We ran DFT (r2SCAN) on In8P3As5 (space group Amm2) (Amm2 order with 54% unlike pairs) and found that its ΔE_f is -0.4 eV per atom.